DFT results

Fe2CrCSn (P4/mmm) (+3% [001] uniaxial strain) was studied in DFT (LDA), where its magnetization M equals 0.83 Bohr magnetons per atom.
RbNa2AgSO (Pmn21) was studied in DFT (PBEsol), where its incompressibility equals 25 GPa.
Au2AlGaS4 (I-4) was studied in hybrid DFT (HSE06), where its calculated VBM–CBM gap equals 1.48 eV.
Within hybrid DFT (HSE06), ScAlPAs (Cc) is found to have a calculated VBM–CBM gap of 2.01 eV.